Simulation summary

formula  symmetry  system  method  remark  result
yttrium nitride (Y2N)  R-3m  -  PET-OMat-S (machine-learned potential)  without LO-TO splitting  ω_max(Γ) 371 cm-1
MoN (molybdenum mononitride)  P63/mmc  (11-20) plane strained biaxially by +2.4%, remaining dimensions unchanged  SevenNet-0 (machine-learned potential)  without LO-TO splitting  ω_max(Γ) 454 cm-1
intermetallic WTaRuNi  Pmmm  constrained to the WMoRuNi lattice  SCAN  -  total magnetic moment per atom 0.00 Bohr magnetons per atom
Ge6STe5  P-3m1  -  MACE-MPA-0 (machine-learned potential)  -  wavenumber of the lowest-lying optical phonon at the Brillouin zone centre (negative if imaginary) -92.71 cm-1
RbKCaSnO4  P2/m  +3% isotropic strain within the (001) plane  r2SCAN  -  static dielectric constant ε_0 12.6
VPtGa  F-43m  -  PET-OMAD-S (machine-learned potential)  -  wavenumber of the lowest-lying optical phonon at the Brillouin zone centre (negative if imaginary) 212.6 cm-1; directionally averaged lattice thermal conductivity κ_L at room temperature 21.02 W m-1 K-1; orientation-averaged phonon thermal conductivity at room temperature for isotopically pure material 21.26 W m-1 K-1
intermetallic Ni4InSn7  P-43m  -  PBEsol  -  highest Γ-point phonon frequency of the simulation cell 191.0 cm-1
ordered Mg0.5Cd0.25Hg0.25S0.5Se0.5  Pmm2  -  PBEsol  doubtful  static dielectric constant ε_0 10.4